Calculations on an O vacancy holding two H (charge +1; as two H on metals; the missing O was bonded to 1 Ga and 2 Zn; nearest metals Zn at 1.7 Å, Zn at 2.6 Å, Ga at 3.5 Å, Zn at 3.5 Å and Zn at 3.5 Å) in InGaZnO₄ in the amorphous state with LAK on r2SCAN geometries (remark: not checked against measurements; a learned potential made the glass; this form is never the stable one in HSE06) yield a standard deviation σ of the entire In, Ga and H hyperfine pattern in ESR of 15.5 mT, a standard deviation of the full EPR spectrum due to In, Ga and H hyperfine splittings excluding the largest-contributing nucleus of 8.7 mT and a participation ratio (PR) of the spin density as a fraction of a roughly 170-atom cell of 0.038.